{"compound": "oxygen vacancy near the a-HfO₂/a-SiO₂ interface", "system": "z = 2.7 Å into a-HfO₂ (z = 0 at interface 1), bonding neighbors: 3 Hf", "method": "TASK", "remark": "one site in one model; includes a wider rearrangement of the stack; not converged with the cell's size; a lower structure may be missing; the same calculation in HSE06 missed its lab check", "ε(+2/+1) − E_VBM, a-HfO₂ [eV]": 3.67}